the gas-phase oxygen transfer Mo(CH2CHCHCH2)2 + N2O → MoO(CH2CHCHCH2)2 + N2
functional: ωB97X-D3(BJ)
Hirshfeld charge on the Mo in the first reactant: 0.45 e
N-O distance (reacting bond in the second reactant): 1.18 Å
N-O Mayer bond order (reacting bond in the second reactant): 1.74
Hirshfeld charge on the N at the reaction site in the second reactant: 0.22 e